Relaxed structures from a DFT study of these cases:
- tricarbonyl(trimethylenemethane)ruthenium adsorbed on a full inhibitor layer of benzoic acid (bound by PhCOOH → C7H5O2* + ½ H2; 5.6 per nm²) on bare TiN(100)
- the reaction Ru(tmm)(CO)3 → Ru(tmm)(CO)2* + CO* (Ru(tmm)(CO)3 = tricarbonyl(trimethylenemethane)ruthenium) at a full inhibitor layer of benzoic acid (bound by PhCOOH → C7H5O2* + ½ H2; 5.6 per nm²) on bare TiN(100)
- the reaction [C7H5O2]* + Ru(tmm)(CO)3 → [C7H5O2]Ru(tmm)(CO)2* + CO (Ru(tmm)(CO)3 = tricarbonyl(trimethylenemethane)ruthenium) at a full inhibitor layer of benzoic acid (bound by PhCOOH → C7H5O2* + ½ H2; 5.6 per nm²) on bare TiN(100)
- tricarbonyl(trimethylenemethane)ruthenium adsorbed on a full inhibitor layer of benzoic acid (bound by PhCOOH → C7H5O2* + ½ H2; 5.6 per nm²), less one molecule per cell, on bare TiN(100)
- the reaction Ru(tmm)(CO)3 → Ru(tmm)(CO)2* + CO* (Ru(tmm)(CO)3 = tricarbonyl(trimethylenemethane)ruthenium) at a full inhibitor layer of benzoic acid (bound by PhCOOH → C7H5O2* + ½ H2; 5.6 per nm²), less one molecule per cell, on bare TiN(100)
- the reaction [C7H5O2]* + Ru(tmm)(CO)3 → [C7H5O2]Ru(tmm)(CO)2* + CO (Ru(tmm)(CO)3 = tricarbonyl(trimethylenemethane)ruthenium) at a full inhibitor layer of benzoic acid (bound by PhCOOH → C7H5O2* + ½ H2; 5.6 per nm²), less one molecule per cell, on bare TiN(100)

They can include metastable forms and reference structures, such as a clean host or a free molecule. Learned potentials proposed many of the starting structures, and made any amorphous part.

A slab (C70H51N80O21RuTi80), relaxed in r2SCAN+rVV10 with the first 80 atoms held:
303
Lattice="13.3585 0 0 0 13.3585 0 0 0 32.5" pbc="T T F"
N 0 0 6
N 6.679 0 6
Ti 4.676 0.668 6
Ti 11.355 0.668 6
N 2.672 1.336 6
N 9.351 1.336 6
Ti 0.668 2.004 6
Ti 7.347 2.004 6
N 5.343 2.672 6
N 12.023 2.672 6
Ti 3.34 3.34 6
Ti 10.019 3.34 6
N 1.336 4.008 6
N 8.015 4.008 6
Ti 6.011 4.676 6
Ti 12.691 4.676 6
N 4.008 5.343 6
N 10.687 5.343 6
Ti 2.004 6.011 6
Ti 8.683 6.011 6
N 0 6.679 6
N 6.679 6.679 6
Ti 4.676 7.347 6
Ti 11.355 7.347 6
N 2.672 8.015 6
N 9.351 8.015 6
Ti 0.668 8.683 6
Ti 7.347 8.683 6
N 5.343 9.351 6
N 12.023 9.351 6
Ti 3.34 10.019 6
Ti 10.019 10.019 6
N 1.336 10.687 6
N 8.015 10.687 6
Ti 6.011 11.355 6
Ti 12.691 11.355 6
N 4.008 12.023 6
N 10.687 12.023 6
Ti 2.004 12.691 6
Ti 8.683 12.691 6
Ti 0 0 8.112
Ti 6.679 0 8.112
N 4.676 0.668 8.112
N 11.355 0.668 8.112
Ti 2.672 1.336 8.112
Ti 9.351 1.336 8.112
N 0.668 2.004 8.112
N 7.347 2.004 8.112
Ti 5.343 2.672 8.112
Ti 12.023 2.672 8.112
N 3.34 3.34 8.112
N 10.019 3.34 8.112
Ti 1.336 4.008 8.112
Ti 8.015 4.008 8.112
N 6.011 4.676 8.112
N 12.691 4.676 8.112
Ti 4.008 5.343 8.112
Ti 10.687 5.343 8.112
N 2.004 6.011 8.112
N 8.683 6.011 8.112
Ti 0 6.679 8.112
Ti 6.679 6.679 8.112
N 4.676 7.347 8.112
N 11.355 7.347 8.112
Ti 2.672 8.015 8.112
Ti 9.351 8.015 8.112
N 0.668 8.683 8.112
N 7.347 8.683 8.112
Ti 5.343 9.351 8.112
Ti 12.023 9.351 8.112
N 3.34 10.019 8.112
N 10.019 10.019 8.112
Ti 1.336 10.687 8.112
Ti 8.015 10.687 8.112
N 6.011 11.355 8.112
N 12.691 11.355 8.112
Ti 4.008 12.023 8.112
Ti 10.687 12.023 8.112
N 2.004 12.691 8.112
N 8.683 12.691 8.112
Ti 11.345 0.646 10.213
Ti 4.664 0.667 10.226
N 2.674 1.337 10.247
Ti 0.679 1.974 10.202
Ti 7.344 2.006 10.237
N 12.02 2.672 10.226
Ti 3.365 3.342 10.227
Ti 9.992 3.337 10.224
N 1.338 4.008 10.226
Ti 6.014 4.674 10.239
Ti 12.679 4.706 10.204
N 10.684 5.343 10.246
Ti 2.012 6.034 10.217
Ti 8.694 6.013 10.226
Ti 4.685 7.341 10.237
Ti 11.358 7.354 10.22
Ti 0.665 8.677 10.24
Ti 7.351 8.677 10.228
Ti 3.342 10.005 10.231
Ti 10.017 10.032 10.228
Ti 6.007 11.359 10.226
Ti 12.696 11.359 10.236
Ti 2.003 12.683 10.219
Ti 8.674 12.697 10.234
N 6.673 0.004 10.258
N 9.348 1.336 10.265
N 5.347 2.669 10.265
N 8.011 4.01 10.261
N 4.01 5.344 10.264
N 0.002 6.685 10.259
N 6.686 6.675 10.263
N 2.675 8.017 10.256
N 9.355 8.021 10.259
N 5.348 9.349 10.261
N 12.024 9.357 10.258
N 1.336 10.68 10.26
N 8.011 10.689 10.259
N 4.004 12.017 10.26
N 10.684 12.021 10.252
N 13.357 13.352 10.255
Ti 12.019 2.675 12.194
Ti 1.339 4.005 12.195
N 4.637 0.655 12.292
N 11.381 0.688 12.278
N 0.646 2.039 12.269
N 7.373 2.016 12.309
N 12.708 4.639 12.276
N 5.984 4.662 12.309
N 1.976 5.991 12.288
N 8.72 6.024 12.293
N 4.71 7.35 12.309
N 11.366 7.344 12.254
N 7.371 8.659 12.3
N 3.359 9.988 12.298
N 10.001 10.053 12.291
N 5.989 11.379 12.294
N 1.994 12.695 12.253
N 8.651 12.69 12.31
Ti 0.011 0.007 12.371
Ti 6.663 0.012 12.371
Ti 2.657 1.339 12.354
Ti 9.358 1.332 12.389
Ti 5.324 2.671 12.386
N 3.327 3.345 12.36
N 10.031 3.334 12.356
Ti 8.031 4.002 12.377
Ti 4.004 5.347 12.386
Ti 10.696 5.34 12.354
Ti 6.704 6.667 12.381
Ti 13.342 6.664 12.383
Ti 2.67 8.004 12.367
Ti 9.37 8.029 12.372
N 0.667 8.676 12.369
Ti 5.358 9.34 12.376
Ti 12.032 9.368 12.369
Ti 1.336 10.674 12.375
Ti 8.002 10.699 12.372
N 12.694 11.361 12.362
Ti 3.991 12.013 12.376
Ti 10.683 12.033 12.359
O 11.029 5.391 14.349
O 0.268 0.315 14.412
O 6.494 0.312 14.379
O 9.624 1.023 14.443
O 2.274 1.33 14.351
O 5.454 2.309 14.401
O 7.864 4.325 14.375
O 3.785 5.671 14.426
O 6.875 6.346 14.406
O 13.063 6.34 14.434
O 2.83 7.709 14.371
O 9.714 8.179 14.387
O 11.718 9.202 14.364
O 5.686 9.508 14.388
O 7.681 10.548 14.385
O 1.653 10.855 14.369
O 3.649 11.89 14.402
O 10.552 12.333 14.351
C 1.197 1.002 14.937
C 5.954 1.295 14.971
C 7.349 5.316 14.973
C 12.087 5.726 14.966
C 3.298 6.702 14.979
C 10.751 8.635 14.955
C 6.683 10.03 14.97
C 2.615 11.424 14.967
C 10.143 13.356 14.977
H 2.353 3.15 16.023
C 1.052 1.473 16.332
H 10.241 4.385 16.347
C 12.146 5.36 16.402
C 10.872 8.48 16.423
H 12.917 9.092 16.442
H 0.472 10.856 16.426
H 11.027 11.291 16.388
C 2.49 11.549 16.441
C 5.913 1.245 16.453
H 7.961 3.217 16.493
C 7.309 5.25 16.454
C 3.252 6.754 16.464
H 2.195 8.619 16.481
C 6.684 10.033 16.454
C 10.297 13.302 16.455
H 4.372 2.708 16.595
H 4.684 9.291 16.598
H 8.687 10.764 16.595
H 7.422 13.092 16.58
C 1.771 2.595 16.75
H 4.308 4.915 16.729
H 0.678 6.294 16.741
H 6.587 7.251 16.694
H 8.889 7.73 16.656
H 4.461 12.333 16.729
H 9.663 1.956 16.801
H 13.042 13.292 16.894
C 11.079 4.663 16.974
C 10.761 12.119 17.034
C 6.754 0.374 17.142
C 7.68 4.07 17.097
C 2.633 7.839 17.093
C 12.081 8.78 17.053
C 1.293 11.174 17.055
C 0.255 0.782 17.238
C 5.026 2.057 17.156
C 3.816 5.739 17.229
C 13.224 5.745 17.194
C 6.906 6.352 17.206
C 9.808 7.983 17.166
C 5.556 9.609 17.154
C 7.816 10.449 17.153
C 3.539 12.04 17.213
C 9.992 1.035 17.264
C 1.726 2.983 18.076
C 11.093 4.373 18.327
H 2.258 3.868 18.392
C 12.209 8.606 18.42
C 1.156 11.267 18.43
C 10.881 12.014 18.41
C 6.732 0.345 18.529
C 4.978 1.998 18.539
C 7.661 3.997 18.481
C 13.228 5.457 18.549
C 9.938 7.809 18.535
C 2.587 7.905 18.475
C 5.557 9.616 18.541
C 7.82 10.439 18.539
C 10.119 0.929 18.642
C 0.251 1.15 18.576
C 3.772 5.812 18.617
C 6.909 6.283 18.591
C 3.4 12.124 18.593
H 10.248 3.865 18.771
H 11.226 11.082 18.842
H 13.158 8.799 18.903
H 0.214 11.011 18.898
C 0.991 2.244 18.996
H 7.918 3.066 18.971
H 2.122 8.759 18.954
H 4.26 2.601 19.08
C 12.163 4.772 19.118
H 9.11 7.409 19.104
H 4.67 9.306 19.077
H 8.711 10.75 19.073
H 7.402 13.042 19.06
C 5.845 1.156 19.228
H 4.241 5.034 19.207
C 7.289 5.108 19.23
H 0.704 5.778 19.16
C 3.16 6.891 19.24
H 6.599 7.146 19.168
C 11.135 8.126 19.164
C 6.688 10.031 19.234
C 2.215 11.735 19.202
H 4.228 12.486 19.188
C 10.549 13.098 19.217
H 13.032 0.574 19.286
H 9.885 1.775 19.276
H 0.98 2.539 20.04
H 12.163 4.551 20.18
H 11.247 7.959 20.23
H 5.823 1.12 20.312
H 7.285 5.057 20.314
H 3.134 6.948 20.323
H 6.681 10.037 20.319
H 2.105 11.815 20.278
H 10.645 13.025 20.295
O 12.202 10.671 21.26
O 8.411 7.881 21.534
O 7.876 12.541 21.534
C 11.196 10.557 21.795
C 8.869 8.838 21.961
C 8.536 11.712 21.965
Ru 9.599 10.379 22.832
C 10.546 9.275 24.535
C 10.271 11.672 24.533
H 11.624 9.372 24.575
H 11.342 11.823 24.572
H 10.152 8.278 24.684
C 8.339 10.235 24.678
H 9.66 12.554 24.681
H 7.895 9.26 24.831
H 7.685 11.085 24.829
C 9.741 10.397 24.905
